With r²SCAN, we obtain for a Zn atom (neighbours O at 1.94, 2.02, 2.05, 2.15 and 2.19 Å; nearest metal Ga at 2.75 Å) in amorphous InGaZnO4 (cooled at 270 K/ps) (defect-free, quenched sample 8) (remark: not checked against measurements; a learned potential made the glass) a ΔEB(Zn 1s, initial state) with respect to the pristine-film Zn average of -0.31 eV.